First-principles data

ωB97M(2) with measured sublimation enthalpies gives deposition of solid Ni from gaseous Ni(CO)4 and O3 by Ni(CO)4 + 4 O3 → Ni + 4 CO2 + 4 O2, with all other species gaseous (remark: the same calculation in ωB97M-V missed its lab check) a reaction enthalpy at 298 K of -15.03 eV.
ωB97M(2) with measured sublimation enthalpies gives the reaction Co(acac)2(g) + 9/5 SiH4(g) → Co(s) + 9/5 SiH3OC(CH3)(CHC(CH3)(O))(g) + 1/5 CO2(g) + 4/5 CH4(g) (acac: acetylacetonate) (remark: the same calculation in ωB97M-V missed its lab check) a reaction enthalpy at 298 K of -1.20 eV.
CCSD(T) with measured sublimation enthalpies gives the reaction Pt(MeCp)(CH3)3(g) + (CH3)3CNH2(g) → Pt(s) + CH3C(CH2)NH2(g) + 5 C2H4(g) a reaction enthalpy at 298 K of 2.16 eV.